DFT results

Crystal, Symmetry, Case, Functional, Remark, Result
GeOSe, P4/nmm, on the lattice of ZrOSe, LDA (VWN), -, density of states within about 0.2 eV of the Fermi level 0.457 states/eV per atom
Zr5C2N3, R-3m, -, r²SCAN, -, density of states within about 0.2 eV of the Fermi level 0.238 states/eV per atom
GeSnSSe, Amm2, at 6 GPa, r²SCAN, -, density of states within about 0.2 eV of the Fermi level 0.008 states/eV per atom
Fe4RhCo3, P4/mmm, -, r²SCAN, -, density of states within about 0.2 eV of the Fermi level 0.512 states/eV per atom; spin polarisation near the Fermi level -49.42 %; largest spin moment on one atom 3.093 μB
Li3Ga2, R-3m, on the lattice of Li3Al2, PW91, -, density of states within about 0.2 eV of the Fermi level 0.198 states/eV per atom
Co2PF, R-3m, -, LDA, -, density of states within about 0.2 eV of the Fermi level 0.691 states/eV per atom; mean Fermi velocity 2.723 10⁵ m/s
SnMoTe4, P2/m, -, rSCAN, -, density of states within about 0.2 eV of the Fermi level 0.606 states/eV per atom
Mg5In, P-62m, +0.8% biaxial strain in the (0001) plane, GGA-PBE, doubtful, density of states within about 0.2 eV of the Fermi level 0.432 states/eV per atom; energy relative to the unstrained cell 0.375 meV/atom